First-principles data

O hopping along O-Si⁴⁺-O in amorphous SiO2, model G (around 62: Si-O-Si 130° and 134°) at +5.0% strain | HSE06 (VASP, on relaxed structures, test path: True) | site energy difference (final site minus initial site) -0.559 eV | migration barrier E<sub>m</sub> 1.78 eV